Simulation summary

Ag5In (P-62m, no. 189), Ga-on-In substitution (Ga_In), 1 in 6 by PBEsol => density of states within about 0.4 eV of the Fermi level 0.276 states/eV per atom
IrSbS (Pca2_1, no. 29), (100)-oriented surface, 12.1 Å film by r²SCAN => electron affinity 4.71 eV
r-TiAl2, Pd-on-Al substitution (Pd_Al) (next to 8 Al and 4 Ti), 12.5% Pd by PBEsol => density of states within about 0.4 eV of the Fermi level 0.554 states/eV per atom
NiAu4 (I4/m, no. 87) by LDA (remark: doubtful: it includes the strain energy of another functional's geometry) => formation energy 0.08 eV/atom
CaS2C2O6F6 (R-3, no. 148), two-dimensional crystal, 1 layer by HSE06+D3 (remark: doubtful: two programs disagree under rVV10) => electron affinity 0.84 eV
InSnSe3 (P-1, no. 2), neutral antisite Se on the In sublattice (Se_In), 30-atom cell by LDA => density of states within about 0.4 eV of the Fermi level 0.256 states/eV per atom
Sc2Mn2Fe3CoC2 (Fmmm, no. 69) by PBEsol => volume 11.0 Å³/atom
Fe4Pt5 (I4/mmm, no. 139), (110)-oriented surface, 5.7 Å film by PET-OMat-S (machine-learned potential) => surface energy 2.29 J/m2
Ca2In3 (Fdd2, no. 43), (100)-oriented surface, 8.1 Å film by MS-PBEl => work function 3.26 eV
W3B (Cmcm), (010) surface, 4.6 Å film by PBEsol => surface energy 3.46 J/m2
MgS (magnesium monosulfide) (P4_2/mnm, no. 136), (100)-oriented surface, 10.2 Å film by HSE06 => electron affinity 2.76 eV
ordered Sc0.5Ga0.5N (Cm, no. 8), (010)-oriented surface, 8.4 Å film by HSE06 => calculated smallest direct gap 2.692 eV
Ni4ZnAl3 (P4/mmm, no. 123), (110)-oriented surface, 4.0 Å film by PBEsol (remark: doubtful) => density of states within about 0.2 eV of the Fermi level 0.646 states/eV per atom
SrBiO3 (R3), neutral Li interstitial, 30-atom cell by HSE06 (remark: doubtful) => calculated widest gap near the Fermi level 1.271 eV
Pd12Zn3Bi (P4/mmm, no. 123), Al-on-Zn substitution (Al_Zn) (site 2 of 2), 1 in 6 by r²SCAN => lattice constant a 3.986 Å, lattice constant c 15.31 Å, mean distance from the doped site to its 12 nearest neighbours 2.745 Å, change in volume per atom -0.012 %
LaPdAlGaGe (C2, no. 5) by PBEsol (remark: doubtful: it relaxed to a cell whose proportions differ from the given one's by over 8%) => density of states within about 0.4 eV of the Fermi level 0.273 states/eV per atom, energy of mixing from LaPdGa2Ge and LaPdAl2Ge in the Imm2 structure 18.06 meV/atom